compound	case	functional	remark	result
the reaction Ru(cyclo[CH2CHCHCHCHCH])* → Ru* + cyclo[CH2CHCHCHCHCH]* on Ru(10-15)	-	rev-vdW-DF2	this method puts whole depositions too far uphill	reaction energy (each species adsorbed separately) 0.04 eV
bare Si(100), with buckled dimers (p(2×2))	reaction PH2(tBu) → PH(tBu)* + H* (PH2(tBu) = (tert-butyl)phosphine), 1.18 nm² cell	rev-vdW-DF2//r2SCAN+rVV10	not checked against measurements	reaction energy (from the separated reactants to the adsorbed products, with the surface annealed) -1.96 eV
hydrogen abstraction from N2H4* by hfac* yielding NH2NH* and Hhfac* on the (211) face of rhodium	Hhfac: hexafluoroacetylacetone (enol), hfac: hexafluoroacetylacetonate	optB88-vdW//rev-vdW-DF2	not checked against measurements	reaction energy (each species adsorbed separately) -0.21 eV
non-crystalline SiO2 with 4.1 surface OH groups per square nanometer	reaction O-H* + RuCp2 → O-Ru(C5H5)* + CpH (RuCp2 = bis(cyclopentadienyl)ruthenium) at a full inhibitor layer of acetic acid (bound by AcOH + OH* → C2H3O2* + H2O; 3.4 per nm²), cell footprint 1.45 nm²	r2SCAN+rVV10	not checked against measurements; one patch of a glass that a learned potential made; the slab has a lower form	reaction energy (from the separated reactants to the adsorbed products) 1.79 eV
amorphous TiO2 with 4.1 OH per nm²	reaction HfCl4 → HfCl4* (between the inhibitors) at a full inhibitor layer of trimethoxy(propyl)silane (bound by Si(nPr)(OMe)3 + H* → SiC5H13O2* + CH4O; 2.0 per nm²), 1.46 nm² cell	optB88-vdW//r2SCAN+rVV10	not checked against measurements; one patch of a glass that a learned potential made	reaction energy (from the separated reactants to the adsorbed products) -1.87 eV
surface step cyclo[CH(SiH3)CHCHCHCH]* → cyclo[CH(SiH2)CHCHCHCH]* + H* on the Ru/Si-terminated CsCl-type RuSi(110) surface	-	rev-vdW-DF2	not checked against measurements	reaction energy (each species adsorbed separately) -0.04 eV
SiH3Br(ads) → SiH3(ads) + Br(ads) on the Mo(110) surface	-	optB88-vdW//rev-vdW-DF2	not checked against measurements	reaction energy (each species adsorbed separately) -1.22 eV
the reaction CHCHCHCHC* → CCHCHCHC* + H* on Ir(111)	-	optB88-vdW//rev-vdW-DF2	not checked against measurements	reaction energy (each species adsorbed separately) -0.20 eV
surface reaction MoCl5_ads + H_ads → MoCl4_ads + HCl_ads on Si-terminated Mo3Si(110)	-	optB88-vdW//rev-vdW-DF2	this method puts whole depositions too far uphill	reaction energy (each species adsorbed separately) 0.38 eV
non-crystalline GeO2	reaction Ge-O + HF → Ge-F + H-O of one molecule with one Ge-O bond, scission of one 1.77 Å bond chosen for its low-energy product, with 4 O around the attacked germanium and 2 Ge subtending 114° at the leaving oxygen	rev-vdW-DF2 on r2SCAN+rVV10 geometries	the same calculation in r2SCAN+rVV10 missed its lab check on reaction energies; a learned potential made the glass	reaction energy (from the free gas and the empty glass, negative if favourable) -0.89 eV
the reaction SiH3Br* → SiH3* + Br* on Si-terminated hexagonal MoSi2(10-11)	-	optB88-vdW//rev-vdW-DF2	not checked against measurements; the surface itself rearranges	reaction energy (each species adsorbed separately) -0.97 eV
Re(0001) at a terrace loading of 1.0 F/nm²	etch step *ReF5 + *F → ReF6(g) (the Re is an adatom, and takes F from the terrace), simulation cell with a 1.05 nm² cross-section parallel to the surface	RPBE//r2SCAN+rVV10	not checked against measurements	reaction energy (to the adsorbed products, before desorption) 1.12 eV
a-Si3N4 with 4.3 NH2/nm² and 4.3 NH/nm²	reaction N-H* + SiMe2(nOct)(NMe2) → N-SiMe2(nOct)* + HNMe2 (SiMe2(nOct)(NMe2) = (dimethylamino)dimethyl(octyl)silane), cell footprint 2.33 nm²	optB88-vdW//r2SCAN+rVV10	not checked against measurements; its edge-sharing tetrahedra may be unusually reactive; one patch of a glass that a learned potential made; the slab has a lower form	reaction energy (from the separated reactants to the adsorbed products) -1.65 eV; reaction energy (from the separated reactants to the separated products) -1.03 eV; desorption energy of the gaseous product 0.62 eV
amorphous HfO2 with 6.7 OH per nm²	reaction HfCp2Cl2 → Hf(C5H5)2Cl* + Cl* (HfCp2Cl2 = dichlorobis(cyclopentadienyl)hafnium), 1.19 nm² cell	r2SCAN+rVV10	not checked against measurements; one patch of a glass that a learned potential made	reaction energy (from the separated reactants to the adsorbed products) -1.45 eV
fluorinated monoclinic ZrO2(-111), with 18.0 F per nm²	ligand transfer F* + Hacac → acac* + HF, which hands acac to a top Zr atom (originally bonded to 5 F and 3 O), 1.33 nm² cell	ωB97M-V//r2SCAN+rVV10	not checked against measurements; other bonds change too; the starting site has a lower form; the surface is metastable, as it has a lower form	reaction energy (from the separated reactants to the separated products) -0.37 eV; reaction energy (from the separated reactants to the adsorbed products, before desorption) -1.03 eV; desorption energy of the gaseous product 0.66 eV
CH3C(O)CHC(CH2)O(ads) → CH3C(O)CHCCH2(ads) + O(ads) on Si-terminated IrSi(011) (axes b < a < c)	-	r2SCAN+rVV10//rev-vdW-DF2	not checked against measurements	reaction energy (each species adsorbed separately) 1.21 eV
hydrogenated amorphous SiCN with 39 atomic percent hydrogen (simulated as Si36N22C28H54)	reaction Si-CH3 + HCl → Si-Cl + CH4 of one molecule with one Si-CH3 bond, lowest identified by screening such bonds	r2SCAN on r2SCAN+rVV10 geometries	the same calculation in r2SCAN+rVV10 missed its lab check on reaction energies; the glass is a bond-switching model	reaction energy (from the free gas and the empty glass, with the by-product removed to the gas, negative if favourable) -1.35 eV
the reaction Ti(NH2)I3* → Ti(HI)(NH)I2* on N/Ti-terminated TiN(100)	-	rev-vdW-DF2	this method puts whole depositions too far uphill	reaction energy (each species adsorbed separately) 2.25 eV
reaction Ni(CH3CH(CH3)NC(CH2)NCH(CH3)CH3)(iPr-amd)* → Ni(iPr-amd)* + CH3CH(CH3)NC(CH2)NCH(CH3)CH3* on Si-terminated NiSi2(111)	iPr-amd: N,N'-diisopropylacetamidinate	r2SCAN+rVV10//rev-vdW-DF2	this method puts whole depositions too far uphill	reaction energy (each species adsorbed separately) -1.52 eV
non-crystalline AlN	reaction Al-N + NH3 → Al-NH2 + H-N of one molecule with one Al-N bond, one representative scissile bond (1.84 Å), attacked Al centre bound to 4 N, leaving-group N bound to 4 Al at 85°, 126° and 129° to the scissile bond	r2SCAN+rVV10	this method missed its lab check on reaction energies; a learned potential made the glass; other bonds change too; the search is unsure in glasses with a metal; the attacked bond doesn't fully break; includes a lasting rearrangement of the glass	reaction energy (from the free gas and the empty glass, negative if favourable) 1.93 eV
CH2NH2(a) → CH2(a) + NH2(a) at the Al-terminated RuAl(100) surface	-	r2SCAN+rVV10//rev-vdW-DF2	not checked against measurements	reaction energy (each species adsorbed separately) -0.02 eV
the reaction Al(CH3)2F* → Al(CH3)F* + CH3* on W(110)	-	r2SCAN+rVV10//rev-vdW-DF2	this method puts whole depositions too far uphill; a bond is so stretched that an adsorbate may be little more than its pieces	reaction energy (each species adsorbed separately) -0.43 eV
surface reaction COOH_ads → CO_ads + OH_ads on C54 TiSi2(111), Si termination	-	rev-vdW-DF2	not checked against measurements	reaction energy (each species adsorbed separately) -1.16 eV
non-crystalline Al2O3 with 7.2 surface OH groups per square nanometer	reaction [CHO2]* + MoCl5 → Cl* + [CHO2]MoCl4* at a full inhibitor layer of HCOOH (bound by HCOOH + OH* → CHO2* + H2O; 4.5 per nm²), cell footprint 1.11 nm²	r2SCAN+rVV10	not checked against measurements; in the adsorbed product the ligand only bridges to the surface; one patch of a glass that a learned potential made; the slab has a lower form	reaction energy (from the separated reactants to the adsorbed products) -0.54 eV